The initial uptake of tricarbonyl(trimethylenemethane)ruthenium after the inhibitor aniline (100 Pa; a full layer wherever it stays) on clean Co(0001) compared with amorphous SiO2 with an OH density of 4.1 nm⁻² (precursor gas at 10 Pa) was studied in transition-state theory on r2SCAN+rVV10 (no better than guessing on published processes) (remark: this method missed its lab check on sticking probabilities; first steps on ideal surfaces, not a film's selectivity; one patch of a glass that a learned potential made; the reference surface relaxed to a lower form; the slab has a lower form; this approach missed its lab check on selectivity; uptake on Co(0001) is rough), where its log10 of the uptake rate on Co(0001) over that on SiO2 (150 °C) equals 0.2.